According to PBEsol, CaCoSb₂ [P4/nmm, No. 129] has a net magnetization of 0.13 μ_B/atom.
At the PBEsol level, the (100) surface of Mg₅Sb [Cmmm, No. 65] (slab thickness = 6.6 Å) shows a N(E) within ~0.2 eV of EF of 0.438 states/eV per atom.
According to r²SCAN, a neutral arsenic vacancy (VAs) (site 4 of 4) in a sheet of germanium diarsenide (48 atoms/cell) has a total magnetic moment per cell of 1 μ_B and a largest local magnetic moment (spin contribution) of 0.231 μ_B.
At the LDA level, As substituting for S (site 3 of 4) in Ti2Sn2S5Se3 [Cm] (1 in 10) (remark: doubtful: it includes the strain energy of another functional's geometry) shows a substitution energy E_sub of 1.69 eV.